Formula, Space group, Case, Method, Remark, Result
iridium pentafluoride (IrF₅), C2/c, "(110) surface plane, F-terminated, with F and F beneath, from the bulk band edges", hybrid DFT (HSE06), -, ionization energy 9.8 eV
aluminum nitride (AlN), P4₂/mnm, chromium substituting for aluminum (CrAl), r2SCAN with HSE06 band edges, -, zero phonon line (hole capture at charge 0) 2.88 eV; relaxation energy (hole capture at charge 0) 0.81 eV; mean phonon energy (hole capture at charge 0) 81 meV; lower bound on the Huang Rhys factor (hole capture at charge 0) 10.0; classical barrier to nonradiative capture (hole capture at charge 0) 1.32 eV; emission peak if radiative (hole capture at charge 0) 2.07 eV
Y₃Ir intermetallic, Pnma, "(010) surface plane, Y-terminated, with YIr beneath", DFT (r2SCAN), -, tensile surface stress averaged over directions 0.9 N/m
PtO2, P63mc, "O vacancy, site 2a at 0 0 0.11, in equilibrium with the phases into which the crystal would decompose", r2SCAN+rVV10 with HSE06 band edges, -, formation energy with Fermi level in mid gap 1.79 eV
CaMg₂Pt intermetallic, Pnma, "(100) surface plane, Ca-terminated, with Pt beneath", DFT (r2SCAN), -, surface energy 1.1 J/m2
GaNbO4, C2/m, self-trapped hole, DFT (r2SCAN), -, trapping energy 0.57 eV; level above valence band 1.76 eV; distortion energy 1.19 eV; hopping barrier 0.12 eV
ecandrewsite (zinc metatitanate), -, "(101̄7) surface plane, O-terminated, with Zn, O and Ti₂O₂ beneath, from the bulk band edges", hybrid DFT (HSE06), -, electron affinity 3.4 eV
copper molybdenum selenide Cu₂MoSe₄, P4̄2m, "fluorine substituting for selenium (FSe), growth conditions most conducive to defect formation", r2SCAN+rVV10 with HSE06 band edges, further charges may be stable, formation energy with Fermi level at valence band top (charge +1) 0.92 eV; formation energy with Fermi level at valence band top (charge -1) 3.12 eV
strontium zinc oxide Sr₂ZnO₃, Pnma, native zinc interstitial (Znᵢ), r2SCAN with HSE06 band edges, further charges may be stable, emission width at 300 K (hole capture at charge +1) 0.62 eV
yttrium molybdenum oxide Y₃MoO₆, R3̄, -, r2SCAN+U, -, computed least direct gap 3.39 eV
dysprosium niobate (DyNbO₄), I4₁/a, native oxygen interstitial (Oᵢ), r2SCAN with HSE06 band edges, 4f levels left out, transition level above valence band (+2/+1) 0.83 eV; transition level below conduction band (+2/+1) 4.63 eV; transition level above valence band (+1/0) 0.93 eV; transition level below conduction band (+1/0) 4.53 eV; transition level above valence band (0/-2) 2.54 eV; transition level below conduction band (0/-2) 2.92 eV
niobium trisulfide (NbS₃), P2₁/c, "bromine substituting for sulfur (BrS), 4e site (0.13, 0.07, 0.92)", r2SCAN+rVV10 with HSE06 band edges, -, transition level above valence band (+1/0) 0.41 eV; transition level below conduction band (+1/0) 0.69 eV; transition level above valence band (0/-1) 0.68 eV; transition level below conduction band (0/-1) 0.42 eV
HgRh2Se4, Fd-3m, "Hg vacancy, in the growth that favours it most", r2SCAN with HSE06 band edges, further charges may be stable, formation energy with Fermi level in mid gap 1.12 eV
Sr₀.₆₂₅Ca₀.₃₇₅SiO₃, P1̄, disordered solid solution, DFT (r2SCAN), -, mean nearest neighbour distances (Ca–O) 2.48 Å; mean nearest neighbour distances (Sr–O) 2.58 Å
ordered Mg₀.₅Zn₀.₅Se, R3m, magnesium vacancy defect (VMg), r2SCAN+rVV10 with HSE06 band edges, -, transition level above valence band (-1/-2) 1.61 eV; transition level below conduction band (-1/-2) 1.16 eV
CaAl2Si2-type BaCd₂As₂, -, "(101̄1) surface plane, Cd-terminated, with As beneath", r2SCAN+rVV10, -, surface energy 0.5 J/m2